DFT results

| compound | space group | case | functional | result |
|---|---|---|---|---|
| LaCuSi2 | R-3m | - | r2SCAN | phonon contribution to the basal-plane electrical resistivity at 300 K 28.57 micro-ohm cm; c-axis electron-phonon resistivity at 300 K 55.85 micro-ohm cm; electron-phonon coupling parameter 0.474; mean free path le of conduction electrons at 300 K 7.289 nm |
| In2SnSi3O11 | #1 | - | r2SCAN+D3(BJ) | formation energy -2.30 eV per atom |
| TaCuAl | #189 | - | PBEsol | lowest q = 0 optical phonon frequency ν_opt (minus sign if imaginary) 91.97 cm-1 |
| BaMgAl | #139 | uniaxial [110] strain of +2%, laterally clamped | PBEsol | lowest q = 0 optical phonon frequency ν_opt (minus sign if imaginary) 66.06 cm-1 |